Calculated properties

Compound  Space group  Functional  HSE06+SOC band gap of the bands used [eV]
rhombohedral Bi2Se2S  R-3m  r²SCAN's bands fitted to HSE06's (with spin-orbit coupling)  0.25